DFT results

1. Ba2SnAsBi (space group Cmc21): r²SCAN (remark: doubtful: the gap is so narrow that the bands may be crossed or inverted) calculated band-gap energy 0.08 eV
2. MgBe2S3 (space group Cc): MS-PBEl formation energy -1.18 eV atom⁻¹
3. Cu2SrBaSe2F2 (space group P4mm, tetragonal): GGA-PBEsol strong optical absorption onset E_onset at 10 μm⁻¹ 2.500 eV, power reflection coefficient at 589 nm 24.58 %, real refractive index (589 nm) 2.940, extinction coefficient κ (λ = 589 nm) 0.260, real refractive index (193 nm) 2.310, extinction coefficient κ (λ = 193 nm) 2.147
4. MoWO6 (space group P3m1, trigonal), P3m1 ordering, 33% unlike pairs: HSE formation energy -2.01 eV atom⁻¹
5. CuAu3Sc4 (space group P4/mmm, tetragonal), ε_biax = -0.75% in the (001) plane: GGA-PBEsol near-Fermi-level density of states (DOS, window half-width ≈ 0.2 eV) 0.746 states/eV per atom, mean in-plane stress σ∥ (positive = tensile) -1.158 GPa
6. Mn2Fe3 (space group I4/mmm, tetragonal): PBEsol+SOC near-Fermi-level density of states (DOS, window half-width ≈ 0.2 eV) 1.256 states/eV per atom, maximum atom-resolved spin moment 2.130 μ_B, largest magnitude of the atomic orbital moment μL 0.045 μ_B
7. NbTaCs6S8 (space group P-43m, cubic): r²SCAN calculated band-gap energy 2.90 eV
8. HfPd (space group P4/nmm), -1.5% biaxial strain in the (110) plane: r²SCAN lattice parameter a 3.395 Å, c-axis lattice parameter 6.184 Å, ρ_calc 13.28 g/cm^3, mean nearest-neighbour (NN) spacing 2.709 Å, minimum distance from Hf to its nearest neighbors 2.709 Å, d_max from Hf to its first coordination shell 3.395 Å
9. C6H9N3Se2 (space group P21, monoclinic): HSE06+D3(BJ) calculated band-gap energy 1.85 eV
10. CsAs4N3O6 (space group P6/mmm): mBJ conduction-band effective mass 0.50 m₀
11. Ni4Pd3Co2 (space group C2/m, monoclinic): optPBE-vdW magnetization M 0.80 μB/atom
12. CuPt-type GaCuS2: GGA-PBEsol near-Fermi-level density of states (DOS, window half-width ≈ 0.4 eV) 0.148 states/eV per atom, E − E(P-4m2 ordering) 74.09 meV atom⁻¹
13. In2Ca3Ge4 (space group C2/m, monoclinic): r²SCAN volume per atom 24.4 Å³/atom
14. HgK2Cs2Sb2 (space group R-3m, rhombohedral): LDA formation energy -0.52 eV atom⁻¹
15. In2Rh (space group Fm-3m, cubic): GGA-PBEsol frequency of the lowest Γ-point optical mode (negative values denote imaginary frequencies) 144.2 cm-1
16. AlGa5N3As3 (space group P3m1, trigonal), ε_biax = -2.4% in the (0001) plane: PET-MAD-S 1.6 (machine-learned potential) strain energy per atom 11.96 meV atom⁻¹, mean in-plane stress σ∥ (positive = tensile) -4.961 GPa